First-principles data

| crystal | space group | case | method | remark | result | expt. |
|---|---|---|---|---|---|---|
| Ag2PbTeS2 | Imm2 | (121) surface | r2SCAN+rVV10 | - | surface energy γ 0.36 J m-2 | - |
| NbCuSi2 | #129 | - | r2SCAN meta-GGA | - | volume 14.0 A^3/atom | - |
| Y3ReC3 | #63 | - | r2SCAN+rVV10 | - | bulk modulus K 132 GPa | - |
| CeNi | #63 | (0 1 0) surface plane | r2SCAN meta-GGA | - | Ead (intact H2O, r2SCAN) -0.76 eV | - |
| TiMoTc | #63 | (1 3 0) surface plane | r2SCAN+rVV10 | - | surface energy γ 3.47 J m-2 | - |
| Ti4N5 | #87 | - | r2SCAN+rVV10 | - | calculated density 4.77 g cm⁻³; energy relative to competing phases 45 meV per atom; cohesive energy 6.65 eV/atom; electronic DOS g(EF) 0.22 per eV per atom | - |
| Ge3AsP2 | #12 | scheme: MBD-FI, parts: layers | HSE06+MBD-FI | - | HSE06+MBD-FI exfoliation energy 16.4 meV/Å^2 | - |
| La2O2(O2) | #12 | point defect Sr(La) | r2SCAN, against HSE06's band edges | - | acceptor energy level EA measured from the top of the valence band 1.30 eV; energy separation between the deepest defect level and the nearest band edge 1.30 eV; defect PL peak position 2.78 eV; classical energy barrier to non-radiative capture at the defect 1.61 eV | - |
| cubic La2O3 | #206 | - | HSE06 hybrid DFT | - | E_form -3.53 eV/atom | La2O3 (A-type, P-3m1): formation enthalpy -3.7181 eV/atom (298 K) |
| Ta6CN | P-31c | - | r2SCAN meta-GGA | - | volume 14.9 A^3/atom | - |
| Ca5Si2N6 | #12 | - | HSE06 hybrid DFT | - | calculated band gap 3.72 eV | - |
| thenardite-type Cd2SiO4 | - | - | r2SCAN meta-GGA | - | volume 12.5 A^3/atom | - |
| In8SbAs7 | F-43m | interstitial C | the study of a defect (r2SCAN+rVV10, against HSE06's band edges) | - | defect formation enthalpy at mid-gap EF under the growth conditions most favourable to the defect 4.48 eV; ΔEf of the interstitial (EF at mid-gap, μ of the pure element) 4.48 eV | - |
| ZrTi4N6 | #63 | (0 0 1) surface plane | r2SCAN meta-GGA | - | work function 3.99 eV | - |
| Fe3Al2Ge | #194 | (10-11) surface plane | r2SCAN meta-GGA | - | work function 4.16 eV | - |
| SF4 | #19 | - | HSE06 hybrid DFT | - | calculated direct band gap 6.78 eV | - |
| BiSb3S6 | #26 | (0 1 0) surface plane | r2SCAN+rVV10 | - | semilocal IP 6.27 eV; electron affinity Eea calculated with a semilocal XC functional 4.85 eV | - |
| CdZnSeS | R3m | - | HSE06+D3 | - | net magnetic moment μ 0.00 μB/atom | - |
| Fe2Co2Al7 | #12 | - | r2SCAN, from the Fermi surface | - | mean free-carrier plasma frequency ωpl 3.42 eV | - |
| CdSnSbP | Cc | (11-1) surface | r2SCAN+rVV10 | - | surface energy γ 0.68 J m-2 | - |
| Na2FeCl4 | Pbam | - | r2SCAN+U+rVV10 | - | bulk modulus K 34 GPa | - |
| TiMoIr6 | #225 | - | r2SCAN meta-GGA | - | E_form -0.59 eV/atom | - |
| Ho3Ag4Sn4 | #71 | - | r2SCAN meta-GGA | - | calculated density 9.24 g cm⁻³; energy relative to competing phases 17 meV per atom; electronic DOS g(EF) 0.21 per eV per atom | - |
| HfVGe | I4/mmm | (114) surface | r2SCAN meta-GGA | - | work function 4.00 eV | - |
| Pb2PtO6 | Pnnm | (101) surface | the study of adsorption in HSE06 (starting from r2SCAN's structures) | - | H2O adsorption energy (HSE06) -1.17 eV; NH3 adsorption energy (HSE06) -1.48 eV; HSE06 adsorption energy difference (H2O minus NH3) 0.31 eV | - |
| Hg8Cd7MoTe8S8 | P1 | - | r2SCAN+rVV10 | - | net magnetic moment μ 0.00 μB/atom | - |
| ErYAl | #62 | - | r2SCAN meta-GGA | 4f moments left out | net magnetic moment μ 0.00 μB/atom | - |
| μ-phase Ta6Ni7 | - | - | r2SCAN meta-GGA | - | E_form -0.26 eV/atom | - |
| V2MnSi6 | #21 | - | r2SCAN meta-GGA | - | E_form -0.36 eV/atom | - |
| Tb2MgGe2 | P4/mbm | (201) surface | r2SCAN meta-GGA | - | work function 3.71 eV | - |
| Zr2Al3C4 | P63/mmc | (0001) surface | the study of adsorption in HSE06 (starting from r2SCAN's structures) | - | HSE06 adsorption energy of O -0.897 eV | - |
| Gd3YO6 | #148 | - | HSE06 hybrid DFT | - | calculated direct band gap 5.55 eV | - |